DFT results

We ran r²SCAN on potassium hexafluoronickelate in #166 and found that its calculated E$_{gap}$ is 2.20 eV.
When Mg$_{2}$Au(102) surface in #129 is calculated with r²SCAN, the work function φ is 3.54 eV.
When YGe$_{2}$Si$_{6}$O in #166 is calculated with r²SCAN, the heat of formation is -0.71 eV/atom.
We ran r²SCAN on Bi$_{2}$CoFeO$_{6}$(01$\bar{1}$2) surface in #146 and found that its surface energy is 0.75 J m⁻².
When Fe$_{4}$Co$_{3}$Ni in #229 is calculated with r²SCAN, the average volume per atom is 11.4 Å^3/atom.
When Ge$_{7}$Te$_{8}$(0001) surface in #164 is calculated with r²SCAN, the surface energy is 0.03 J m⁻².
We ran r²SCAN+rVV10 on PdPt$_{2}$Te$_{3}$(11$\bar{2}$0) surface in #194 and found that its work function φ is 4.73 eV.
When HgGaAsCl$_{2}$ in #70 is calculated with r²SCAN, the bulk modulus K is 26 GPa.
When Au$_{3}$Si$_{4}$P$_{4}$H in #36 is calculated with r²SCAN with the gap of HSE06, with independent particles, the imaginary refractive index k of the film at 248 nm is 2.73 and the n$_{film}$(248 nm) is 3.29.
When Zr$_{3}$SeS$_{5}$(2$\bar{1}$$\bar{1}$3) surface in #157 is calculated with r²SCAN+rVV10, the surface energy is 0.51 J m⁻².
When CsRb$_{2}$Fe$_{8}$Te$_{8}$ in #71 is calculated with r²SCAN, the density ρ is 5.22 g/cc, the energy above the convex hull of competing phases is 51 meV atom⁻¹, the cohesive energy E$_{c}$ is 3.45 eV/atom and the electronic DOS g(E$_{F}$) is 0.34 per eV per atom.
When V$_{2}$CoB$_{3}$ in #63 is calculated with r²SCAN, the average volume per atom is 8.6 Å^3/atom.
We ran r²SCAN on La2YGa3Al2O12 in I41/acd and found that its calculated E$_{gap}$ is 4.15 eV.
We ran r²SCAN on Ge4SbPTe4 in R3m and found that its bulk modulus K is 31 GPa.
We ran r²SCAN on Si$_{13}$As$_{9}$ in #12 and found that its density ρ is 2.98 g/cc, its energy above the convex hull of competing phases is 30 meV atom⁻¹ and its cohesive energy E$_{c}$ is 4.00 eV/atom.
When tungstic oxide in #122 is calculated with r²SCAN+U (remark: without LO-TO splitting), the highest phonon wavenumber at q = 0 (without LO–TO splitting) is 1006 cm-1.